Simulation summary

- Im-3m Cs(100) on Pm-3m NbRh3(100): r2SCAN+rVV10 work of separation 1.33 J/m², shortest distance across 2.97 Å, contact potential -2.64 eV
- CaO2H2(0001)/c-BN(100) interface, coincidence cell 2: r2SCAN+rVV10 work of separation 2.00 J/m², shortest distance across 1.02 Å, interface dipole -2.95 eV
- Hf2Si(101)/AlN(10-10) interface: r2SCAN+rVV10 (remark: this method failed a lab check: work of separation) work of separation 2.84 J/m²
- AlN(0001)A/SiC(111)B (F-43m) interface: r2SCAN+rVV10 work of separation 7.23 J/m², shortest distance across 1.89 Å, interface dipole -0.552 eV
- TiO2(101) (P42/mnm)/CaAl4O7(100) interface: r2SCAN+rVV10 work of separation 1.29 J/m², shortest distance across 1.84 Å, interface dipole 1.12 eV
- P63/mmc InGaO3(11-20) on P63mc InN(11-20): r2SCAN+rVV10 work of separation 2.73 J/m², shortest distance across 1.92 Å, interface dipole -0.104 eV
- LuRh2(100)/SrO(100) interface: r2SCAN+rVV10 (remark: this method failed a lab check: work of separation) work of separation 1.63 J/m²
- CdF2(111)/MnF2(100) interface: r2SCAN+rVV10 work of separation 0.920 J/m², shortest distance across 2.04 Å, interface dipole -0.840 eV
- Mg(0001)/ErMg(100) interface: r2SCAN+rVV10 work of separation 1.65 J/m², shortest distance across 3.12 Å, contact potential 0.790 eV
- P4/mmm BaNb7O9(001) on I41/amd Mo2N(001): r2SCAN+rVV10 work of separation 3.05 J/m², shortest distance across 2.10 Å, contact potential -0.590 eV
- Ta(110)/BeO(10−10) (wurtzite structure) interface: r2SCAN+rVV10 (remark: this method failed a lab check: a work of adhesion's change between two substrates) work of separation 1.05 J/m², work of adhesion (at most twice the metal's surface energy) 1.05 J/m², contact angle 129 degrees
- P63/mmc Os(0001) on P4/nmm Ta2Se(001), fit 2: r2SCAN+rVV10 work of separation 1.38 J/m², shortest distance across 2.50 Å, contact potential 1.78 eV
- P63/mmc TaS2(0001) on P-6m2 NbN(10-10): r2SCAN+rVV10 work of separation 0.523 J/m², shortest distance across 3.05 Å, contact potential 0.558 eV
- TiN(100)/SnO2(110) interface: r2SCAN+rVV10 (remark: this method failed a lab check: work of separation) work of separation 1.84 J/m²
- hexagonal Co(0001)/TmAu(111) interface: r2SCAN+rVV10 work of separation 2.85 J/m², shortest distance across 2.62 Å, contact potential 1.36 eV
- CdF2(111)/CaMg2As2(0001) interface: r2SCAN+rVV10 work of separation 0.962 J/m², shortest distance across 1.97 Å, interface dipole 0.704 eV
- SrS(100)/BaHfN2(001) interface: r2SCAN+rVV10 work of separation 1.08 J/m², shortest distance across 2.94 Å, interface dipole 1.70 eV
- Ir(100)/CoSi2(111) interface: r2SCAN+rVV10 work of separation 4.89 J/m², shortest distance across 2.27 Å, contact potential 0.495 eV
- V2MoO8(010)/MoO3(100) interface: r2SCAN+rVV10 work of separation 0.495 J/m², shortest distance across 2.27 Å, interface dipole 0.408 eV
- Li2Te(110)/Ca4Sb2O(001) interface: r2SCAN+rVV10 work of separation 0.409 J/m², shortest distance across 2.82 Å, interface dipole -0.111 eV
- Cu(111)/cubic CuI(111)B interface, coincidence cell 3: r2SCAN+rVV10 (remark: this method failed a lab check: work of separation) work of separation 1.02 J/m²
- ThO2(110)/La2Zr2O7(110) interface: r2SCAN+rVV10 work of separation 1.69 J/m², shortest distance across 2.12 Å, interface dipole -0.752 eV
- LiF(100)/SrHCl(001) interface: r2SCAN+rVV10 work of separation 0.223 J/m², shortest distance across 2.73 Å, interface dipole -0.0322 eV
- SrNbO3(010)/SrHfO3(010) interface: r2SCAN+rVV10 (remark: this method failed a lab check: work of separation) work of separation 2.89 J/m²
- MgBr2(0001)/CdZnTe2(100) [zincblende (110)] interface: r2SCAN+rVV10 work of separation 0.157 J/m², shortest distance across 3.78 Å, interface dipole -0.128 eV
- Ru(10-10)/Ni3Sn4(100) interface: r2SCAN+rVV10 work of separation 3.75 J/m², shortest distance across 2.31 Å, contact potential 0.486 eV
- NbAs2(001)/CaO2H2(0001) interface, coincidence cell 2: r2SCAN+rVV10 (remark: this method failed a lab check: work of separation) work of separation 0.489 J/m²
- P6/mmm ThNi2(10-11) on Pmc21 AlGaN2(100) [wurtzite (11-20)], fit 4: r2SCAN+rVV10 (remark: this method failed a lab check: work of separation) work of separation 2.59 J/m²
- Fm-3m LiF(100) on Ia-3 Sc2O3(110): r2SCAN+rVV10 work of separation 0.768 J/m², shortest distance across 1.91 Å, interface dipole -0.164 eV
- Sr2Sn(100)/CuInS2(103) interface: r2SCAN+rVV10 work of separation 1.70 J/m², shortest distance across 2.71 Å, interface dipole -3.46 eV
- P42/mnm ZnF2(100) on Fm-3m CaTe(100), fit 2: r2SCAN+rVV10 work of separation 0.718 J/m², shortest distance across 2.16 Å, interface dipole 1.75 eV
- Al(100)/PbI2(0001) [4H polytype] interface: r2SCAN+rVV10 (remark: this method failed a lab check: work of separation) work of separation 0.241 J/m²